DFT results

According to r2SCAN, a free-standing 3.09 nm thick (101) film of Al₃Os₂ (I4/mmm, #139) (51-atomic-layer slab with two Al-terminated surfaces, each cleaved 0.59 Å above the underlying Al layer) (remark: magnetic here, unlike the bulk, perhaps spuriously; functionals differ widely on its moments) has a largest local magnetic moment on any atom of 0.37 μB, an algebraically smallest magnetic moment on any atom (largest moment defined as positive) of 0.00 μB and a net magnetic moment per 51-atom cell (sum of atomic moments) of 0.88 μB.

At the r2SCAN level, a free-standing 0.65 nm diameter [110] nanowire of SiTa₂ (I4/mcm, #140) (18-atom Ta₁₂Si₆ repeat unit) (remark: magnetic here, unlike the bulk, perhaps spuriously) shows a largest local magnetic moment on any atom of 0.24 μB, an algebraically smallest magnetic moment on any atom (largest moment defined as positive) of -0.24 μB and a net magnetic moment per 18-atom cell (sum of atomic moments) of 0.00 μB.

At the r2SCAN level, a free-standing 0.97 nm diameter [10-10] nanowire of WC (P-6m2) (36 atoms per repeat, as W18C18) (remark: magnetic here, unlike the bulk, perhaps spuriously; functionals differ widely on its moments; another spin state competes) shows a largest local magnetic moment on any atom of 0.16 μB, an algebraically smallest magnetic moment on any atom (largest moment defined as positive) of -0.11 μB and a net magnetic moment per 36-atom cell (sum of atomic moments) of 0.17 μB.

According to r2SCAN, cleavage through a sheet of Rh on Mo sites in the (100) plane of Mo (Im3̄m, #229) (Rh areal density 2.52 nm⁻², i.e. 1 per 4 in-plane primitive cells, uncharged cell, interlayer spacing 1.58 Å at the cut) (remark: r2SCAN probably overstates the clean faces' magnetism) has a largest local moment μ_max for a cleavage gap opened by 2.2 Å without relaxation of 0.62 μB and a maximum local magnetic moment at large rigid separation of 0.69 μB.

At the RPBE on rescaled r²SCAN geometries level, a free-standing 0.74 nm thick (10-11) film of Si₂V (P6₂22, #180) (16-atomic-layer slab with two Si-terminated surfaces, each cleaved 0.60 Å above the underlying Si layer) (remark: functionals differ widely on its moments) shows a largest local magnetic moment on any atom of 0.14 μB, an algebraically smallest magnetic moment on any atom (largest moment defined as positive) of 0.00 μB and a net magnetic moment per 20-atom cell (sum of atomic moments) of 0.40 μB.

According to r2SCAN, cleavage through a sheet of Co on Rh sites in the (111) plane of Rh (Fm-3m) (4.0 Co per nm² or 1 per 4 primitive cells of the plane, neutral cell, cut between atomic planes 2.19 Å apart) (remark: r2SCAN probably overstates the clean faces' magnetism) has a maximum local magnetic moment at large rigid separation of 2.30 μB.

According to PBEsol, a free-standing 1.52 nm diameter [2-1-10] nanowire of Co (P63/mmc) (43 atoms per repeat) (remark: a lower magnetic state may have been missed) has a largest local magnetic moment on any atom of 1.78 μB, an algebraically smallest magnetic moment on any atom (largest moment defined as positive) of 1.51 μB and a net magnetic moment per 43-atom cell (sum of atomic moments) of 70.66 μB.

According to r²SCAN on rescaled PBEsol geometries, a free-standing 1.74 nm diameter [110] nanowire of CoAl (Pm-3m) (84 atoms per repeat, as Al42Co42) has a largest local magnetic moment on any atom of 1.72 μB, an algebraically smallest magnetic moment on any atom (largest moment defined as positive) of -1.71 μB and a net magnetic moment per 84-atom cell (sum of atomic moments) of 7.49 μB.